Relaxed structures from a DFT study of interstitial Si at the Si core of the basal 90° Shockley partial in SiC (P63mc)

They can include metastable forms and reference structures, such as a clean host or a free molecule. Learned potentials proposed many of the starting structures, and made any amorphous part.

The defect in the dipole's cell (C448Si449), relaxed in r2SCAN:
897
Lattice="19.5304 -20.1947 -1.4829 17.7455 20.1947 1.5496 0 0 12.3107" pbc="T T T"
C 7.015 -2.979 -0.082
Si 5.338 -2.253 -0.1
C 19.109 -17.968 -0.021
Si 20.906 -17.344 -0.025
C 20.986 -15.45 -0.004
C 15.692 -15.421 -0.002
Si 17.466 -14.799 0.001
Si 22.778 -14.827 0.001
C 17.5 -12.906 0.019
C 22.815 -12.922 0.026
Si 15.738 -12.272 0.02
Si 21.043 -12.285 0.024
Si 26.389 -12.318 0.048
C 10.428 -10.411 0.026
C 15.736 -10.394 0.036
C 21.053 -10.39 0.041
Si 13.963 -9.776 0.036
Si 19.273 -9.758 0.042
Si 24.621 -9.748 0.05
C 8.648 -7.949 0.005
Si 10.42 -7.355 0.038
C 31.832 -5.331 0.045
Si 6.937 -4.851 -0.031
Si 28.195 -4.595 0.049
C 33.766 -2.818 0.014
C 28.19 -2.617 0.027
Si 32.001 -2.159 0.007
C 26.4 -10.401 0.054
C 13.94 -7.899 0.052
C 19.251 -7.861 0.059
C 24.618 -7.831 0.063
C 29.985 -7.848 0.064
Si 15.695 -7.257 0.06
Si 21.024 -7.228 0.063
Si 26.405 -7.182 0.066
C 10.412 -5.507 0.062
C 15.641 -5.375 0.083
C 20.97 -5.335 0.079
C 26.394 -5.264 0.08
Si 12.138 -4.818 0.084
Si 17.387 -4.727 0.085
Si 22.743 -4.687 0.079
C 12.082 -2.934 0.131
C 17.265 -2.835 0.104
C 22.626 -2.791 0.094
Si 15.473 -2.219 0.118
Si 20.792 -2.186 0.097
Si 26.23 -2.082 0.113
C 15.243 -0.334 0.144
C 20.577 -0.3 0.107
Si 18.763 0.325 0.109
Si 10.32 -2.407 0.156
Si 13.42 0.278 0.194
Si 24.042 0.374 0.167
C 25.829 -0.22 0.323
C 9.895 -0.574 0.452
C 8.31 -0.559 1.103
Si 7.892 -2.391 1.444
C 2.937 -0.317 1.422
C 29.635 -0.193 1.364
Si 4.763 0.293 1.371
C 4.941 2.183 1.435
Si 6.779 2.766 1.441
Si 18.25 -17.33 1.52
C 23.658 -15.472 1.536
C 18.331 -15.439 1.537
Si 14.836 -14.77 1.539
Si 20.113 -14.811 1.539
Si 7.768 -7.348 1.538
C 7.781 -5.493 1.522
C 4.444 -2.875 1.452
C 31.019 -2.763 1.549
Si 2.722 -2.213 1.458
Si 34.697 -2.187 1.541
Si 29.218 -2.06 1.501
C 34.893 -0.29 1.523
Si 36.694 0.335 1.521
Si 31.425 0.387 1.465
C 31.593 2.278 1.522
Si 33.367 2.885 1.53
Si 28.164 3.043 1.53
C 6.82 4.673 1.497
C 28.175 4.885 1.546
Si 29.949 5.46 1.548
C 15.807 12.306 1.537
C 21.102 12.286 1.536
Si 17.59 12.931 1.532
Si 22.873 12.89 1.536
Si 12.252 12.962 1.539
C 17.654 14.823 1.513
C 22.911 14.765 1.513
Si 14.116 15.478 1.517
Si 19.443 15.453 1.506
C 19.569 17.349 1.477
Si 17.829 17.996 1.483
C 14.858 -12.889 1.557
C 20.152 -12.912 1.559
C 25.488 -12.949 1.579
Si 13.092 -12.268 1.557
Si 18.385 -12.28 1.56
Si 23.713 -12.296 1.57
C 13.088 -10.403 1.572
C 18.388 -10.392 1.577
C 23.725 -10.39 1.584
Si 11.313 -9.803 1.568
Si 16.614 -9.762 1.579
Si 21.942 -9.754 1.584
Si 27.293 -9.754 1.597
C 11.302 -7.943 1.578
C 16.586 -7.874 1.596
C 21.927 -7.85 1.6
C 27.301 -7.826 1.604
Si 13.053 -7.296 1.593
Si 18.35 -7.242 1.6
Si 23.707 -7.21 1.603
Si 29.089 -7.186 1.596
C 13.017 -5.423 1.619
C 18.29 -5.354 1.619
C 23.664 -5.311 1.619
C 29.107 -5.252 1.589
Si 9.543 -4.916 1.602
Si 14.75 -4.751 1.626
Si 20.048 -4.713 1.619
Si 25.448 -4.651 1.622
Si 30.938 -4.669 1.576
C 19.918 -2.82 1.629
C 25.343 -2.753 1.647
Si 18.113 -2.2 1.638
Si 23.474 -2.16 1.642
C 17.903 -0.315 1.647
C 10.508 2.083 1.648
C 15.93 2.202 1.641
C 21.238 2.235 1.628
C 26.426 2.404 1.617
Si 12.3 2.767 1.645
Si 17.691 2.84 1.626
Si 22.974 2.886 1.62
C 12.235 4.669 1.603
C 17.609 4.728 1.601
C 22.914 4.769 1.596
Si 8.626 5.282 1.563
Si 14.018 5.329 1.6
Si 19.372 5.37 1.594
Si 24.656 5.442 1.583
C 8.635 7.212 1.557
C 13.993 7.236 1.578
C 19.337 7.261 1.576
C 24.64 7.309 1.573
C 29.954 7.327 1.565
Si 12.205 7.857 1.571
Si 17.557 7.881 1.575
Si 22.866 7.902 1.572
Si 28.179 7.927 1.566
C 12.211 9.768 1.555
C 17.553 9.771 1.557
C 22.856 9.772 1.56
Si 10.434 10.423 1.551
Si 15.779 10.405 1.553
Si 21.089 10.401 1.555
Si 26.397 10.384 1.564
C 9.558 -3.087 1.667
C 14.647 -2.859 1.656
Si 12.864 -2.26 1.679
C 23.192 -0.278 1.682
Si 16.094 0.309 1.669
Si 21.394 0.342 1.655
C 12.572 -0.378 1.761
Si 10.702 0.185 1.891
Si 26.619 0.558 1.854
Si 7.494 0.206 2.751
Si 28.823 0.591 2.822
C 5.623 -0.36 2.881
Si 6.937 -4.851 3.047
C 7.015 -2.979 2.996
C 28.184 -2.605 3.036
Si 5.338 -2.253 2.979
C 32.229 -0.256 3.03
Si 2.079 0.322 2.97
C 7.686 2.103 2.97
C 2.244 2.214 2.991
C 29.008 2.425 3.047
Si 4.058 2.826 2.982
Si 5.931 5.33 3.037
C 20.295 14.809 3.05
Si 22.075 15.424 3.044
Si 16.79 15.464 3.049
C 16.917 17.362 3.025
C 19.107 -17.968 3.057
Si 20.905 -17.344 3.052
C 20.985 -15.451 3.074
C 15.693 -15.416 3.075
Si 17.467 -14.797 3.079
Si 22.778 -14.828 3.078
C 17.501 -12.904 3.097
C 22.814 -12.923 3.102
Si 15.738 -12.272 3.098
Si 21.042 -12.286 3.102
Si 26.389 -12.32 3.125
C 10.428 -10.412 3.104
C 15.736 -10.394 3.114
C 21.051 -10.392 3.118
C 26.398 -10.404 3.13
Si 13.963 -9.776 3.114
Si 19.271 -9.759 3.12
Si 24.619 -9.751 3.128
C 8.648 -7.949 3.083
C 13.94 -7.899 3.13
C 19.246 -7.864 3.136
C 29.985 -7.854 3.126
C 24.615 -7.833 3.141
Si 10.42 -7.355 3.116
Si 15.695 -7.257 3.138
Si 21.017 -7.232 3.14
Si 26.402 -7.183 3.146
C 10.412 -5.507 3.14
C 31.824 -5.324 3.116
Si 28.192 -4.589 3.121
C 33.767 -2.812 3.077
Si 32.01 -2.153 3.063
Si 34.039 0.354 3.054
C 34.21 2.244 3.068
Si 9.544 2.69 3.14
Si 25.558 2.986 3.137
Si 30.773 2.959 3.059
C 9.527 4.622 3.119
C 14.933 4.709 3.144
C 20.266 4.745 3.136
C 25.539 4.843 3.125
C 30.813 4.828 3.083
Si 11.319 5.292 3.133
Si 16.705 5.354 3.137
Si 22.018 5.395 3.127
Si 27.298 5.473 3.096
C 11.311 7.214 3.112
C 16.671 7.252 3.117
C 21.991 7.278 3.112
C 27.293 7.332 3.105
Si 9.53 7.856 3.097
Si 14.885 7.87 3.114
Si 20.215 7.889 3.112
Si 25.518 7.922 3.108
C 9.537 9.774 3.086
C 14.886 9.768 3.096
C 20.207 9.772 3.096
C 25.511 9.779 3.103
Si 13.109 10.408 3.091
Si 18.439 10.406 3.093
Si 23.737 10.391 3.096
C 13.137 12.319 3.078
C 18.461 12.3 3.074
C 23.74 12.263 3.079
Si 14.928 12.94 3.073
Si 20.237 12.921 3.071
C 14.99 14.836 3.057
C 15.642 -5.374 3.16
C 20.958 -5.341 3.156
C 26.385 -5.255 3.159
Si 12.138 -4.818 3.162
Si 17.389 -4.726 3.162
Si 22.725 -4.698 3.158
C 12.083 -2.934 3.209
C 17.272 -2.833 3.182
C 22.576 -2.803 3.162
Si 10.32 -2.407 3.234
Si 15.476 -2.218 3.196
Si 20.761 -2.186 3.169
Si 26.205 -2.096 3.186
C 15.248 -0.333 3.221
C 20.529 -0.302 3.177
Si 18.74 0.326 3.183
Si 23.989 0.378 3.231
C 13.241 2.169 3.196
C 18.589 2.219 3.168
C 23.854 2.272 3.169
Si 15.013 2.817 3.177
Si 20.336 2.86 3.158
C 25.805 -0.233 3.307
Si 13.422 0.278 3.271
C 9.896 -0.575 3.53
C 8.31 -0.559 4.181
Si 29.324 -1.973 4.431
C 29.557 -0.102 4.437
Si 4.763 0.293 4.448
C 4.443 -2.875 4.529
Si 7.892 -2.391 4.521
Si 2.721 -2.213 4.535
C 2.937 -0.317 4.499
Si 31.397 0.428 4.546
C 4.94 2.183 4.512
Si 6.779 2.766 4.519
C 18.015 19.893 4.539
Si 18.249 -17.33 4.598
C 23.658 -15.473 4.613
C 18.331 -15.438 4.615
Si 14.838 -14.77 4.618
Si 20.113 -14.811 4.617
C 14.858 -12.889 4.634
C 20.152 -12.912 4.637
Si 13.092 -12.269 4.636
Si 18.385 -12.28 4.639
Si 23.712 -12.299 4.646
C 13.088 -10.403 4.649
Si 11.314 -9.804 4.645
Si 7.768 -7.348 4.616
C 7.781 -5.493 4.6
C 29.112 -5.3 4.641
Si 30.929 -4.666 4.647
C 31.056 -2.75 4.594
Si 34.684 -2.184 4.619
C 34.882 -0.288 4.594
Si 36.688 0.335 4.595
C 31.593 2.3 4.597
Si 33.369 2.893 4.608
Si 28.181 3.019 4.615
C 6.82 4.673 4.574
C 28.175 4.867 4.628
Si 8.626 5.282 4.64
Si 29.949 5.455 4.628
C 8.636 7.212 4.635
C 24.637 7.316 4.647
C 29.953 7.323 4.643
Si 12.206 7.857 4.648
Si 22.863 7.905 4.649
Si 28.179 7.926 4.645
C 12.212 9.767 4.632
C 17.552 9.772 4.635
C 22.855 9.774 4.637
Si 10.435 10.42 4.621
Si 15.778 10.406 4.631
Si 21.088 10.402 4.632
Si 26.397 10.384 4.643
C 15.806 12.308 4.615
C 21.102 12.287 4.614
Si 17.589 12.932 4.61
Si 22.873 12.89 4.614
Si 12.249 12.964 4.612
C 17.653 14.825 4.592
C 22.912 14.765 4.592
Si 14.112 15.482 4.59
Si 19.442 15.453 4.584
C 19.565 17.35 4.555
Si 17.824 17.996 4.56
C 25.488 -12.95 4.657
C 18.389 -10.392 4.656
C 23.722 -10.396 4.66
Si 16.614 -9.763 4.657
Si 21.94 -9.757 4.661
Si 27.291 -9.76 4.673
C 11.302 -7.943 4.655
C 16.587 -7.874 4.674
C 21.92 -7.855 4.676
C 27.296 -7.836 4.68
Si 13.054 -7.296 4.671
Si 18.35 -7.241 4.679
Si 23.698 -7.218 4.682
Si 29.093 -7.212 4.659
C 13.018 -5.423 4.697
C 18.291 -5.353 4.698
C 23.647 -5.32 4.697
Si 9.543 -4.916 4.68
Si 14.751 -4.751 4.704
Si 20.048 -4.712 4.701
Si 25.423 -4.662 4.703
C 9.559 -3.087 4.744
C 14.649 -2.858 4.734
C 19.922 -2.817 4.718
C 25.246 -2.761 4.685
Si 18.115 -2.198 4.723
Si 23.409 -2.158 4.698
C 17.904 -0.313 4.734
C 23.115 -0.272 4.728
Si 21.349 0.345 4.714
C 10.508 2.083 4.726
C 15.929 2.202 4.721
C 21.22 2.24 4.698
C 26.429 2.387 4.678
Si 12.301 2.767 4.723
Si 17.689 2.84 4.707
Si 22.951 2.904 4.689
C 12.236 4.669 4.681
C 17.609 4.728 4.681
C 22.906 4.781 4.667
Si 14.019 5.329 4.678
Si 19.372 5.371 4.674
Si 24.649 5.453 4.653
C 13.993 7.235 4.655
C 19.337 7.262 4.655
Si 17.557 7.881 4.653
Si 12.866 -2.26 4.756
C 12.574 -0.378 4.838
Si 16.095 0.31 4.752
Si 26.459 0.553 4.842
Si 10.703 0.185 4.969
Si 7.494 0.206 5.828
C 5.623 -0.36 5.958
Si 2.079 0.322 6.046
C 7.686 2.103 6.048
C 19.108 -17.968 6.134
Si 20.905 -17.344 6.129
Si 6.937 -4.851 6.124
C 7.015 -2.979 6.073
Si 5.338 -2.253 6.056
C 32.217 -0.245 6.1
Si 34.033 0.355 6.126
Si 28.84 0.55 6.077
C 2.244 2.213 6.068
C 34.208 2.245 6.146
C 29.025 2.406 6.145
Si 4.058 2.826 6.06
Si 30.781 2.957 6.149
Si 5.931 5.329 6.115
Si 14.925 12.943 6.15
Si 20.237 12.921 6.149
C 14.984 14.841 6.133
C 20.295 14.809 6.127
Si 22.075 15.424 6.122
Si 16.786 15.466 6.126
C 16.908 17.365 6.103
C 20.986 -15.45 6.152
C 15.694 -15.416 6.155
Si 17.467 -14.796 6.158
Si 22.778 -14.828 6.156
C 17.501 -12.904 6.175
C 22.815 -12.923 6.181
Si 15.738 -12.273 6.177
Si 21.043 -12.286 6.181
Si 26.388 -12.321 6.203
C 10.429 -10.413 6.181
C 15.736 -10.395 6.192
C 21.052 -10.391 6.198
C 26.397 -10.407 6.209
Si 13.963 -9.777 6.192
Si 19.272 -9.758 6.199
Si 24.612 -9.761 6.206
C 8.649 -7.95 6.161
C 13.941 -7.899 6.208
C 19.248 -7.862 6.215
C 24.598 -7.854 6.218
C 29.982 -7.851 6.209
Si 10.421 -7.355 6.194
Si 15.695 -7.257 6.216
Si 21.02 -7.229 6.22
Si 26.377 -7.216 6.224
C 10.412 -5.507 6.217
C 15.642 -5.374 6.239
C 20.963 -5.336 6.238
C 26.341 -5.318 6.236
C 31.821 -5.317 6.19
Si 12.139 -4.818 6.239
Si 28.172 -4.784 6.207
Si 17.389 -4.726 6.242
Si 22.731 -4.689 6.246
C 33.749 -2.805 6.162
Si 28.1 -2.524 6.184
Si 31.981 -2.141 6.158
C 25.56 -0.177 6.239
C 18.591 2.219 6.25
C 23.819 2.307 6.231
Si 9.544 2.69 6.218
Si 20.339 2.86 6.241
Si 25.533 3.015 6.199
C 9.528 4.622 6.197
C 14.933 4.709 6.223
C 20.268 4.745 6.217
C 30.815 4.826 6.165
C 25.533 4.858 6.185
Si 11.32 5.292 6.21
Si 16.706 5.354 6.216
Si 22.02 5.396 6.209
Si 27.299 5.471 6.174
C 11.311 7.214 6.189
C 16.671 7.252 6.195
C 21.992 7.278 6.192
C 27.294 7.329 6.182
Si 9.531 7.857 6.174
Si 14.885 7.87 6.191
Si 20.216 7.889 6.191
Si 25.518 7.917 6.187
C 9.538 9.776 6.162
C 14.885 9.769 6.173
C 20.207 9.772 6.174
C 25.511 9.776 6.182
Si 13.108 10.41 6.168
Si 18.439 10.406 6.171
Si 23.738 10.39 6.174
C 13.133 12.323 6.154
C 18.461 12.301 6.152
C 23.741 12.262 6.157
C 12.083 -2.934 6.286
C 17.271 -2.833 6.263
C 22.602 -2.789 6.27
Si 10.32 -2.407 6.311
Si 15.476 -2.218 6.275
Si 20.774 -2.18 6.263
Si 25.918 -1.999 6.254
C 15.247 -0.333 6.302
C 20.55 -0.294 6.277
Si 18.749 0.327 6.274
Si 23.865 0.425 6.275
C 13.241 2.169 6.274
Si 15.013 2.818 6.256
Si 13.422 0.278 6.35
C 9.896 -0.575 6.607
C 8.31 -0.559 7.258
Si 26.681 0.632 7.378
Si 4.763 0.293 7.526
C 4.443 -2.875 7.606
Si 7.892 -2.391 7.598
Si 2.72 -2.213 7.612
C 2.936 -0.317 7.575
C 29.678 -0.134 7.643
C 4.94 2.183 7.59
Si 6.779 2.766 7.596
C 19.564 17.35 7.631
Si 17.822 17.997 7.636
C 18.013 19.893 7.613
Si 18.253 -17.33 7.677
C 23.658 -15.472 7.691
C 18.332 -15.438 7.693
Si 14.832 -14.777 7.697
Si 20.114 -14.81 7.695
C 25.488 -12.95 7.735
C 14.856 -12.893 7.712
C 20.152 -12.912 7.716
Si 13.092 -12.268 7.714
Si 18.385 -12.28 7.717
Si 23.712 -12.299 7.727
C 13.088 -10.403 7.726
C 18.389 -10.392 7.734
C 23.723 -10.396 7.743
Si 11.314 -9.804 7.723
Si 16.614 -9.762 7.735
Si 21.942 -9.754 7.741
C 11.302 -7.943 7.733
Si 7.768 -7.348 7.693
Si 13.054 -7.296 7.748
C 7.781 -5.493 7.677
Si 30.939 -4.676 7.737
C 31.081 -2.77 7.738
Si 34.686 -2.185 7.697
C 34.886 -0.289 7.666
Si 36.69 0.335 7.67
Si 31.447 0.415 7.662
C 31.6 2.296 7.688
C 26.421 2.415 7.696
Si 33.371 2.894 7.692
Si 28.177 3.026 7.697
C 6.82 4.673 7.652
C 28.18 4.872 7.708
Si 8.627 5.282 7.718
Si 24.659 5.436 7.742
Si 29.95 5.456 7.708
C 8.636 7.212 7.712
C 13.993 7.236 7.733
C 19.338 7.262 7.733
C 24.642 7.305 7.729
C 29.954 7.323 7.722
Si 12.206 7.857 7.726
Si 17.557 7.881 7.731
Si 22.867 7.899 7.729
Si 28.18 7.925 7.723
C 12.211 9.767 7.709
C 17.552 9.772 7.713
C 22.857 9.77 7.716
Si 10.435 10.421 7.701
Si 15.778 10.406 7.708
Si 21.089 10.4 7.71
Si 26.398 10.383 7.72
C 15.804 12.309 7.691
C 21.102 12.286 7.691
Si 17.588 12.932 7.687
Si 22.873 12.889 7.691
Si 12.246 12.967 7.689
C 17.651 14.825 7.668
C 22.912 14.765 7.669
Si 14.106 15.488 7.668
Si 19.441 15.453 7.661
Si 27.292 -9.761 7.753
C 16.587 -7.873 7.752
C 21.926 -7.849 7.756
C 27.298 -7.839 7.758
Si 18.351 -7.241 7.757
Si 23.706 -7.208 7.76
Si 29.097 -7.219 7.762
C 13.018 -5.423 7.774
C 18.291 -5.353 7.777
C 23.665 -5.303 7.778
C 29.123 -5.317 7.762
Si 9.543 -4.917 7.758
Si 14.75 -4.751 7.782
Si 20.05 -4.711 7.781
Si 25.448 -4.63 7.791
C 9.558 -3.087 7.822
C 14.648 -2.859 7.812
C 19.924 -2.817 7.802
Si 12.865 -2.26 7.834
Si 18.116 -2.199 7.803
Si 23.448 -2.138 7.836
C 17.907 -0.313 7.817
Si 16.096 0.31 7.832
Si 21.387 0.349 7.829
C 10.508 2.083 7.804
C 15.931 2.202 7.8
C 21.231 2.241 7.785
Si 12.301 2.767 7.801
Si 17.692 2.84 7.787
Si 22.961 2.905 7.781
C 12.236 4.669 7.758
C 17.61 4.729 7.76
C 22.911 4.781 7.752
Si 14.019 5.329 7.756
Si 19.373 5.37 7.754
C 25.296 -2.702 7.852
Si 29.352 -1.999 7.906
C 12.573 -0.378 7.916
C 23.181 -0.255 7.854
Si 10.703 0.185 8.047
C 27.2 -0.229 8.814
Si 7.493 0.207 8.905
C 5.622 -0.36 9.036
Si 5.338 -2.253 9.133
Si 2.079 0.322 9.123
C 7.685 2.103 9.126
C 2.245 2.213 9.146
Si 4.058 2.826 9.137
C 19.111 -17.968 9.213
Si 20.907 -17.344 9.208
C 20.987 -15.45 9.23
C 15.691 -15.422 9.232
Si 17.466 -14.799 9.234
Si 22.778 -14.827 9.235
C 8.648 -7.949 9.238
Si 6.937 -4.851 9.201
C 7.014 -2.979 9.15
C 32.278 -0.264 9.193
Si 34.061 0.35 9.212
Si 28.856 0.498 9.168
C 34.216 2.243 9.226
C 28.983 2.373 9.239
Si 30.757 2.938 9.231
C 30.807 4.814 9.244
Si 5.931 5.329 9.193
C 9.539 9.775 9.242
Si 13.107 10.41 9.245
Si 18.439 10.405 9.248
C 13.132 12.322 9.23
C 18.461 12.3 9.229
C 23.741 12.261 9.235
Si 14.924 12.943 9.226
Si 20.237 12.92 9.226
C 14.984 14.84 9.208
C 20.294 14.808 9.204
Si 22.074 15.424 9.199
Si 16.786 15.466 9.203
C 16.91 17.364 9.18
C 17.5 -12.906 9.252
C 22.815 -12.923 9.26
Si 15.737 -12.274 9.254
Si 21.043 -12.285 9.258
Si 26.389 -12.32 9.282
C 10.429 -10.412 9.258
C 15.736 -10.395 9.269
C 21.052 -10.389 9.276
C 26.399 -10.405 9.288
Si 13.963 -9.776 9.269
Si 19.273 -9.758 9.276
Si 24.621 -9.75 9.283
C 13.94 -7.898 9.285
C 19.25 -7.861 9.293
C 29.987 -7.859 9.301
C 24.618 -7.832 9.295
Si 10.42 -7.355 9.271
Si 15.695 -7.257 9.294
Si 21.022 -7.227 9.298
Si 26.405 -7.181 9.297
C 10.412 -5.507 9.295
C 15.642 -5.374 9.316
C 20.966 -5.336 9.315
C 26.402 -5.258 9.31
C 31.83 -5.332 9.275
Si 12.138 -4.818 9.317
Si 17.389 -4.726 9.319
Si 22.736 -4.686 9.323
Si 28.228 -4.627 9.302
C 17.27 -2.834 9.34
C 33.781 -2.819 9.254
Si 20.779 -2.184 9.347
Si 32.028 -2.16 9.256
Si 26.37 -2 9.312
C 18.597 2.219 9.329
C 23.856 2.288 9.31
Si 9.543 2.69 9.295
Si 15.014 2.818 9.334
Si 20.347 2.858 9.322
Si 25.578 2.938 9.293
C 9.527 4.622 9.275
C 14.933 4.709 9.3
C 20.27 4.744 9.297
C 25.553 4.814 9.271
Si 11.319 5.292 9.288
Si 16.706 5.354 9.294
Si 22.024 5.392 9.291
Si 27.301 5.47 9.253
C 11.312 7.213 9.267
C 16.671 7.252 9.273
C 21.993 7.275 9.271
C 27.294 7.33 9.259
Si 9.531 7.857 9.252
Si 14.885 7.87 9.269
Si 20.217 7.888 9.269
Si 25.52 7.917 9.264
C 14.885 9.769 9.25
C 20.208 9.771 9.252
C 25.511 9.776 9.259
Si 23.738 10.389 9.252
C 12.082 -2.934 9.363
C 22.597 -2.792 9.357
C 28.271 -2.726 9.352
Si 10.319 -2.407 9.389
Si 15.475 -2.218 9.353
C 15.247 -0.334 9.38
C 20.559 -0.299 9.361
Si 13.421 0.278 9.428
Si 18.757 0.326 9.354
Si 24.095 0.41 9.368
C 13.241 2.169 9.352
C 25.876 -0.178 9.646
C 9.895 -0.575 9.685
C 8.309 -0.559 10.336
Si 4.763 0.293 10.603
C 4.444 -2.875 10.684
Si 7.892 -2.391 10.676
Si 2.722 -2.213 10.69
C 2.936 -0.317 10.653
C 29.69 -0.221 10.663
Si 31.452 0.377 10.725
C 4.94 2.183 10.668
Si 6.779 2.766 10.674
C 6.82 4.673 10.73
C 17.652 14.824 10.745
C 22.912 14.765 10.746
Si 19.441 15.453 10.738
C 19.565 17.35 10.709
Si 17.823 17.996 10.714
C 18.014 19.893 10.69
Si 18.252 -17.331 10.754
C 23.659 -15.472 10.769
C 18.331 -15.439 10.77
Si 14.836 -14.773 10.773
Si 20.113 -14.81 10.772
C 14.858 -12.891 10.79
C 20.152 -12.912 10.793
C 25.488 -12.949 10.813
Si 13.093 -12.267 10.79
Si 18.384 -12.28 10.794
Si 23.713 -12.295 10.803
C 13.088 -10.402 10.804
C 18.389 -10.392 10.811
C 23.726 -10.39 10.818
Si 11.313 -9.804 10.8
Si 16.614 -9.763 10.812
Si 21.944 -9.752 10.817
Si 27.293 -9.754 10.829
C 11.302 -7.943 10.81
C 16.587 -7.874 10.83
C 21.931 -7.847 10.833
C 27.302 -7.828 10.836
Si 7.768 -7.348 10.771
Si 13.053 -7.296 10.826
Si 18.351 -7.241 10.834
Si 23.712 -7.204 10.836
Si 29.095 -7.198 10.839
C 7.781 -5.493 10.755
C 29.122 -5.284 10.841
Si 9.543 -4.916 10.835
Si 30.947 -4.681 10.817
C 31.047 -2.778 10.8
Si 34.7 -2.188 10.782
Si 29.252 -2.096 10.809
C 34.903 -0.292 10.753
Si 36.699 0.334 10.752
C 31.592 2.274 10.76
Si 33.366 2.884 10.765
Si 28.167 3.034 10.783
C 12.235 4.669 10.836
C 17.61 4.728 10.837
C 22.919 4.769 10.83
C 28.179 4.88 10.786
Si 8.627 5.283 10.796
Si 14.018 5.329 10.833
Si 19.374 5.369 10.831
Si 24.665 5.428 10.811
Si 29.948 5.457 10.785
C 8.636 7.212 10.79
C 13.993 7.235 10.811
C 19.338 7.261 10.811
C 24.644 7.3 10.802
C 29.955 7.325 10.799
Si 12.206 7.856 10.804
Si 17.557 7.881 10.808
Si 22.869 7.898 10.806
Si 28.18 7.926 10.799
C 12.213 9.766 10.787
C 17.552 9.772 10.79
C 22.858 9.769 10.793
Si 10.436 10.418 10.785
Si 15.778 10.406 10.786
Si 21.09 10.399 10.788
Si 26.397 10.383 10.798
C 15.805 12.308 10.768
C 21.102 12.285 10.768
Si 17.588 12.932 10.764
Si 22.873 12.89 10.769
Si 12.25 12.96 10.772
Si 14.115 15.478 10.75
C 13.017 -5.424 10.852
C 18.291 -5.354 10.854
C 23.675 -5.304 10.85
Si 14.749 -4.752 10.859
Si 20.05 -4.712 10.857
Si 25.467 -4.632 10.854
C 9.558 -3.087 10.899
C 14.646 -2.86 10.889
C 19.92 -2.82 10.878
C 25.394 -2.742 10.87
Si 12.864 -2.26 10.911
Si 18.115 -2.201 10.88
Si 23.524 -2.15 10.87
C 17.907 -0.315 10.891
C 23.257 -0.266 10.901
Si 16.096 0.309 10.908
Si 21.433 0.342 10.884
C 10.507 2.083 10.881
C 15.932 2.202 10.877
C 21.248 2.234 10.859
C 26.435 2.405 10.862
Si 12.3 2.767 10.878
Si 17.693 2.84 10.863
Si 22.984 2.886 10.853
C 12.571 -0.378 10.993
Si 10.702 0.185 11.124
Si 26.613 0.572 11.183
Si 7.493 0.206 11.983
C 5.622 -0.36 12.113
Si 28.847 0.549 12.105
Si 2.081 0.322 12.203
C 7.685 2.103 12.203
C 2.246 2.214 12.224
Si 4.059 2.826 12.216
C 32.274 -0.268 12.267
Si 34.059 0.349 12.289
C 34.214 2.241 12.301
C 29.015 2.405 12.301
Si 30.773 2.949 12.301
C 30.814 4.822 12.319
Si 5.931 5.33 12.271
Si 27.297 5.479 12.327
C 11.311 7.214 12.345
C 16.671 7.252 12.35
C 21.994 7.273 12.348
C 27.293 7.336 12.336
Si 9.53 7.857 12.331
Si 14.885 7.87 12.347
Si 20.218 7.888 12.346
Si 25.518 7.917 12.34
C 9.538 9.775 12.322
C 14.886 9.768 12.328
C 20.208 9.77 12.329
C 25.51 9.777 12.336
Si 13.109 10.408 12.324
Si 18.439 10.405 12.325
Si 23.738 10.39 12.329
C 13.136 12.319 12.312
C 18.461 12.3 12.306
C 23.74 12.262 12.312
Si 14.927 12.939 12.306
Si 20.237 12.92 12.303
C 14.99 14.835 12.291
C 20.295 14.808 12.282
Si 22.075 15.424 12.277
Si 16.79 15.463 12.283
C 16.919 17.361 12.263
C 13.24 2.169 12.429
C 18.6 2.218 12.403
C 23.861 2.268 12.403
Si 9.543 2.69 12.373
Si 15.013 2.818 12.41
Si 20.351 2.855 12.393
Si 25.561 2.986 12.388
C 9.527 4.622 12.353
C 14.932 4.709 12.377
C 20.272 4.742 12.371
C 25.541 4.844 12.359
Si 11.319 5.292 12.366
Si 16.705 5.354 12.371
Si 22.026 5.389 12.364
C 18.018 19.893 13.773
